Compound, Symmetry, Case, Method, Remark, Result, observed
Ni₂Li₇, No. 162, fixed Li₇Au₂ cell, DFT-PBEsol, -, density of states within about 0.2 eV of the Fermi level 0.642 states/eV per atom, -
β-BeO, -, under biaxial strain of +2% in the (100) plane, SCAN, -, mean electron effective mass 0.57 m_e, -
SnWO₄, No. 52, "[010], [001] shear strain component = +2.4%", DFT-PBEsol, -, hole mass (harmonic mean over directions) 1.399 m_e; energy relative to the unstrained cell 1.489 meV/atom; shear stress 1.454 GPa, -
GaKOTe, No. 25, -, DFT-r2SCAN, -, density of states within about 0.2 eV of the Fermi level 0.180 states/eV per atom; mean Fermi velocity 10.05 10⁵ m/s, -
GaCd₂CuS₄, No. 121, uniaxial strain ε = -0.5% along [001], DFT-r2SCAN, -, mean electron effective mass 0.15 m_e, -
Cr₂B, No. 140, under biaxial strain of +2% in the (001) plane, DFT-r2SCAN, -, lattice constant a 5.211 Å; lattice constant c 4.180 Å; density 6.718 g/cm³; mean distance to the nearest neighbour 2.166 Å; shortest distance from B to its first shell of neighbours 2.090 Å; longest distance from B to its first shell of neighbours 2.205 Å, "unstrained Cr2B (Fe2B type, I4/mcm): a = 5.18, c = 4.31 Å; unstrained Cr2B (tetragonal, I4/mcm): density 6.53 g/cm³"
CaSrCsO₆Cl, No. 146, -, DFT-HSE06, -, density 4.246 g/cm³; mean distance to the nearest neighbour 1.909 Å; lattice constant a 5.700 Å; lattice constant c 16.34 Å; mean distance from the Cl site to its 6 nearest neighbours 1.671 Å, -
Au₅Co, No. 123, under biaxial strain of +0.75% in the (001) plane, DFT-PBEsol, doubtful, magnetocrystalline anisotropy (positive for an easy axis) 0.028 meV/atom; magnetocrystalline anisotropy per volume (positive for an easy axis) 0.283 MJ/m³, -